Simulation summary

## Hf2TiVN (space group P4/mmm)
GGA-PBEsol results
electronic DOS in a window of about ±0.2 eV centered on the Fermi energy: 0.873 states/eV per atom
Voigt–Reuss–Hill shear modulus: 99.82 GPa
aggregate Young's modulus Y (VRH): 252.1 GPa
C11: 317.4 GPa
C12: 95.71 GPa
C13: 117.1 GPa

## AlHBr (space group Immm)
AFQMC results
atomization energy per atom: 2.579 eV/atom

## KLi2VO4 (space group I-42m), at p = 2.5 GPa
r²SCAN results
unit cell dimension a: 5.255 Å
cell parameter along the c axis: 6.924 Å
ρ: 2.917 g/cc
⟨d_NN⟩: 1.901 Å
average of the 4 shortest interatomic distances from the Li site: 2.048 Å

## SrMg2Sn2 (space group I4/mmm)
PET-OMAD-S (machine-learned potential) results
volume per atom: 27.3 Å^3/atom

## In4GaAsSb4 (space group Imm2), under biaxial strain of -1.2% in the (001) plane
GGA-PBEsol results
remark: without LO-TO splitting
ω_max(Γ): 209 1/cm

## Li2ZrF6 (space group P-31m)
r²SCAN results
remark: without LO-TO splitting
ω_max(Γ): 579 1/cm

## Ba4BiAsO8 (space group Cmmm), at the lattice parameters of Ba4BiSbO8
GW (G0W0@r2SCAN) results
theoretical band gap: 2.80 eV

## Pb4CGe3 (space group P-4m2), +3% equibiaxial strain in (001), other strain components zero
HSE06 results
softest optical mode frequency at q = 0 (negative if unstable): 32.67 1/cm

## YGaSe2 (space group Pm)
HSE06 results
remark: doubtful: it includes the strain energy of another functional's geometry
heat of formation: -1.44 eV/atom

## FeMn2CoAl2 (space group I4/mmm)
r2SCAN+rVV10 results
volume per atom: 12.8 Å^3/atom

## silica (space group I4/m)
r2SCAN+rVV10 results
remark: doubtful: it includes the strain energy of another functional's geometry
heat of formation: -2.87 eV/atom
observed: SiO2 (alpha quartz, P3121): formation enthalpy -910.94 kJ/mol

## K2CdSnBi2 (space group P3m1)
r²SCAN results
volume per atom: 40.5 Å^3/atom

## Mg3Hg2Te5 (space group R3m)
LDA results
heat of formation: -0.54 eV/atom

## CdHgS2 (space group P3m1), under biaxial strain of +1.2% in the (0001) plane
HSE06@PBE results
theoretical lowest direct bandgap: 1.131 eV

## PdHgF6 (space group R-3), on the lattice of NiHgF6
r²SCAN results
⟨d_NN⟩: 1.952 Å
average of the 6 shortest interatomic distances from the Pd site: 1.906 Å

## ZrTiV2O8 (space group P1)
r²SCAN results
heat of formation: -3.03 eV/atom